Simulation summary

Crystal & System & Functional & Remark & Thermodynamic charge-state transition energy (+5/0) measured from the valence band top of amorphous HfO$_2$ [eV] \\
\hline
O vacancy next to 2 substitutional N on 2 neighboring O sites, near the interface of amorphous HfO$_2$ on amorphous SiO$_2$ & 1.2 Å into the a-HfO$_2$ from interface 1 & r2SCAN & one site in one model; involves a charge at which two N have bonded as N2 or its anion; the defect moves or rebonds away from this site; a nearby site is lower; a lower state of another sort isn't counted; an unsure charge correction; the same calculation in HSE06 missed its lab check & 1.69 \\